Computed values

## tetragonal MnScGe (P4/nmm), (001) surface plane, film thickness 20.2 Å
r²SCAN results
remark: doubtful
surface energy γ: 1.01 J/m2

## tetragonal Ir₄MgSr₂Sb₃ (P4̄m2), Pb_Sb center (5-fold site), site fraction 1/12
PET-MAD-S 1.6 (machine-learned potential) results
energy of substitution: 1.12 eV

## tetragonal CuZr₈ (I4/mmm), (100) surface plane, film thickness 14.2 Å
HSE06 results
electron work function: 3.38 eV

## monoclinic ZrAsS (C2/m), neutral V_S center, simulation box of 30 atoms
r²SCAN results
density of states within about 0.4 eV of the Fermi energy: 0.211 states/eV per atom

## rhombohedral ZnRh₄Zr₂Sc (R3̄m), Li_Zn center, site fraction 1/4
GGA-PBEsol results
energy of substitution: 0.33 eV

## tetragonal Zn₄SSePoTe (I4̄)
GGA-PBEsol results
mass per unit volume: 5.923 g/cm³
mean NN distance: 2.451 Å
unit cell dimension a: 5.845 Å
unit-cell parameter c: 11.64 Å
mean Te–neighbor distance (4 nearest neighbors): 2.597 Å
mean Po–neighbor distance (4 nearest neighbors): 2.664 Å

## hexagonal MgCN₂ (P6₃/mmc), Au_Mg center, site fraction 1/18
MACE-MPA-0 (machine-learned potential) results
energy of substitution: 5.21 eV

## pyrite-type PdN₂
r²SCAN results
average volume per atom: 10.8 Å³/atom